Simulation summary

Formula; Case; Functional; WBI for the terminal Ti–oxo bond; Wiberg index for the titanium–hydroxide bond
[TiO(OH)4]²⁻(aq); distorted SPY-5, singlet; ωB97M-V/SMD//B3LYP-D4 with no outer waters; 1.61; 0.59